{"formula": "GeH₃K", "sg": "Pm", "case": "substitutional tin on the germanium site (SnGe), substituted fraction x = 1/6", "xc": "WC", "remark": "doubtful: it includes the strain energy of another functional's geometry", "substitution energy [eV]": 0.36}
{"formula": "Cu2HgSiS4", "sg": "Pmn21", "case": "Cr substituting for Si, 1 in 4", "xc": "HSE06", "substitution energy [eV]": 1.07}
{"formula": "Hg2SeTe", "sg": "P3m1", "case": "P substituting for Te (site 1 of 3), 1 in 9", "xc": "PET-OMAD-S+D3(BJ) (machine-learned potential)", "substitution energy [eV]": 0.64}
{"formula": "MoSe₄Te₄W₃", "sg": "P6̄m2", "case": "substitutional antimony on the molybdenum site (SbMo), substituted fraction x = 1/4", "xc": "r2SCAN", "remark": "doubtful: it includes the strain energy of another functional's geometry", "substitution energy [eV]": 3.79}
{"formula": "Al₂CoNi₂Pt", "sg": "P4mm", "case": "substitutional ruthenium on the cobalt site (RuCo), substituted fraction x = 1/4", "xc": "r2SCAN+rVV10", "remark": "doubtful: it includes the strain energy of another functional's geometry", "substitution energy [eV]": 0.17}
{"formula": "CuRhS₄Si", "sg": "Imma", "case": "substitutional iridium on the rhodium site (IrRh), substituted fraction x = 1/4", "xc": "r2SCAN", "remark": "doubtful", "substitution energy [eV]": 0.27}
{"formula": "YAsO", "sg": "Cm", "case": "F substituting for O, 1 in 10", "xc": "HSE06", "remark": "doubtful: it includes the strain energy of another functional's geometry", "substitution energy [eV]": -0.01}
{"formula": "CaAl3Ge", "sg": "P1", "case": "Sr substituting for Ca, 1 in 5", "xc": "PBEsol", "substitution energy [eV]": -0.17}